We ran r2SCAN+rVV10 on ordered InAs₀.₂₅P₀.₇₅(105) [I4̄2m, no. 121] and found that its E_surf is 0.92 J m-2.
We ran r2SCAN meta-GGA on BaLuYTiO₆ [Pc, no. 7] and found that its formation energy from the elements is -3.56 eV per atom.
When the (001) surface of TiNb [Cmmm] is calculated with r2SCAN meta-GGA, the E_surf is 2.00 J m-2.
When Au₃Sn₂ [R3̄m, no. 166] is calculated with G₀W₀@r2SCAN, the G0W0 electron lifetime at 2 eV is 8.5 fs, the electron inelastic mean free path λ at 2 eV in the G0W0 approximation is 11.4 nm, the electron inelastic mean free path λ at 5 eV in the G0W0 approximation is 3.5 nm, the G0W0 quasiparticle lifetime of holes 2 eV below the Fermi level is 13.2 fs and the G0W0 hole inelastic mean free path at 2 eV is 13.5 nm.